According to HSE06+D3, a 2D sheet of monoclinic CdSbO₂F [P2₁/m] (1-layer slab) has an EA of 3.31 eV.

According to LDA, Ag(Au) in tetragonal intermetallic Ni₂AuIn [P4/mmm] (1 of 8 replaced) (remark: doubtful: the average over energy may be far from the value at the Fermi level itself, and can even change the other way) has a density of electronic states g(E) within roughly 0.4 eV on either side of the Fermi level of 0.602 states/eV per atom.